DFT results

Within CCSD(T)//ωB97X-D3(BJ), the Cl⁻ + InI2⁺ ion-pair channel of gas-phase InClI2 under electron impact (remark: not checked against measurements) is found to have a thermochemical threshold at 0 K of 7.46 eV.
the gas-phase dissociative electron attachment e⁻ + SnO(OH)2 → SnO(OH) + OH⁻ was studied in ωB97M-V//ωB97X-D3(BJ) (remark: not checked against measurements), where its thermochemical threshold at 0 K equals 1.13 eV.
Within ωB97M-V//ωB97X-D3(BJ), the gas-phase dissociative electron attachment e⁻ + Cu(acac)(N2) → Cu(N2) + acac⁻ (acac: acetylacetonato) (remark: not checked against measurements; a ligand is only loosely held, with no true bond) is found to have a thermochemical threshold at 0 K of 1.34 eV.
Within B2GP-PLYP-D3(BJ)//ωB97X-D3(BJ), the gas-phase dissociative ionization e⁻ + Zr(MeCp)2(OMe) → Zr(MeCp)2⁺ + OCH3 + 2 e⁻ (remark: not checked against measurements) is found to have a thermochemical threshold at 0 K of 9.93 eV.
Within B2GP-PLYP-D3(BJ)//ωB97X-D3(BJ), O⁺ fragment ion production via e⁻ + Si(O)H → SiH + O⁺ + 2e⁻ in the gas phase (remark: not checked against measurements) is found to have a thermochemical threshold at 0 K of 19.66 eV.
Within ωB97M-V//ωB97X-D3(BJ), the gas-phase DEA channel CF3CH=CHF + e⁻ → CF3CHCH⁻ + F (parent molecule: (E)-1,3,3,3-tetrafluoropropene) (remark: not checked against measurements) is found to have a thermochemical threshold at 0 K of 3.71 eV.
the gas-phase ion-pair formation e⁻ + BF3(PMe3) → BF3⁻ + PMe3⁺ + e⁻ was studied in B2GP-PLYP-D3(BJ)//ωB97X-D3(BJ) (remark: not checked against measurements), where its thermochemical threshold at 0 K equals 8.95 eV.
the fragmentation of an isolated Ru(CO)5 molecule into Ru(CO)4⁻ and CO upon electron attachment was studied in r2SCAN-D4//ωB97X-D3(BJ) (remark: not checked against measurements), where its thermochemical threshold at 0 K equals -0.63 eV.
Within CCSD(T)//ωB97X-D3(BJ), the dissociation of an isolated CClBrI2 molecule into CClBrI and I⁻ upon capture of a free electron (remark: not checked against measurements) is found to have a thermochemical threshold at 0 K of -1.33 eV.
the gas-phase dissociative electron attachment e⁻ + Ir(hfac) → Ir + hfac⁻ (hfac: hexafluoroacetylacetonato) was studied in ωB97M-V//ωB97X-D3(BJ) (remark: not checked against measurements; includes a large, rough spin-orbit shift), where its thermochemical threshold at 0 K equals -0.65 eV.
Within B2GP-PLYP-D3(BJ)//ωB97X-D3(BJ), the gas-phase electron-impact dissociative ionization Si(O)HBr + e⁻ → Si(O)H⁺ (rearranged) + Br + 2e⁻ (remark: not checked against measurements) is found to have a thermochemical threshold at 0 K of 10.01 eV.
Within B2GP-PLYP-D3(BJ)//ωB97X-D3(BJ), the dissociation of an isolated SiH2I molecule into SiH2 and I⁻ upon capture of a free electron (remark: not checked against measurements) is found to have a thermochemical threshold at 0 K of -0.57 eV.
IrCl⁻ formation by electron attachment to gas-phase IrHCl with loss of a neutral hydrogen atom was studied in PBE0-D3(BJ)//ωB97X-D3(BJ) (remark: not checked against measurements; a ground state's spin is unsure), where its thermochemical threshold at 0 K equals 1.01 eV.
electron ionization of gaseous Hf(OH)4 with neutral loss of Hf(OH)3 to leave OH⁺ and 2 free electrons was studied in r2SCAN-D4//ωB97X-D3(BJ) (remark: not checked against measurements), where its thermochemical threshold at 0 K equals 18.49 eV.
Within CCSD(T)//ωB97X-D3(BJ), dissociative electron attachment to gas-phase IrS yielding S⁻ and Ir (remark: not checked against measurements; some of this molecule's thresholds have a large triples correction; includes a large, rough spin-orbit shift) is found to have a thermochemical threshold at 0 K of 2.19 eV.
Within ωB97M-V//ωB97X-D3(BJ), the gas-phase dissociative electron attachment e⁻ + SnMe3(NHtBu) → SnMe2(NHtBu) + CH3⁻ (remark: not checked against measurements) is found to have a thermochemical threshold at 0 K of 2.83 eV.
the gas-phase dissociative ionization e⁻ + Ti(iPr)(OMe)3 → Ti(iPr)(OMe)2⁺ (rearranged) + OCH3 + 2 e⁻ was studied in PBE0-D3(BJ)//ωB97X-D3(BJ) (remark: not checked against measurements), where its thermochemical threshold at 0 K equals 10.26 eV.
Within CCSD(T)//ωB97X-D3(BJ), the gas-phase dissociative ionization e⁻ + ZnMeBr → ZnMe⁺ + Br + 2 e⁻ (remark: not checked against measurements) is found to have a thermochemical threshold at 0 K of 11.42 eV.
Within CCSD(T)//ωB97X-D3(BJ), the fragmentation of an isolated ZnCl(OSiH3) molecule into ZnCl⁻ and SiH3O upon electron attachment (remark: not checked against measurements) is found to have a thermochemical threshold at 0 K of 2.47 eV.
F⁺ fragment ion production via e⁻ + SnF2Cl → SnFCl + F⁺ + 2e⁻ in the gas phase was studied in ωB97M-V//ωB97X-D3(BJ) (remark: not checked against measurements), where its thermochemical threshold at 0 K equals 20.17 eV.
Within PBE0-D3(BJ)//ωB97X-D3(BJ), the gas-phase dissociative ionization e⁻ + n-C6H14 → CH3CH2CHCH2CH2CH3⁺ + H + 2 e⁻ (parent molecule: hexane) is found to have a thermochemical threshold at 0 K of 10.94 eV.
the fragmentation of gaseous Co(CO)(NO)(PH3) into Co(CO)(PH3) and NO⁻ upon electron capture was studied in CCSD(T)//ωB97X-D3(BJ) (remark: not checked against measurements; some of this molecule's thresholds have a large triples correction), where its thermochemical threshold at 0 K equals 1.84 eV.
the gas-phase dissociative electron attachment e⁻ + ZrF2(NMe2)2 → ZrF2(NMe2)⁻ + NMe2 was studied in B2GP-PLYP-D3(BJ)//ωB97X-D3(BJ) (remark: not checked against measurements), where its thermochemical threshold at 0 K equals 3.24 eV.
the gas-phase dissociative ionization e⁻ + GeH(NH2)2 → GeH(NH2)⁺ + NH2 + 2 e⁻ was studied in PBE0-D3(BJ)//ωB97X-D3(BJ) (remark: not checked against measurements), where its thermochemical threshold at 0 K equals 10.52 eV.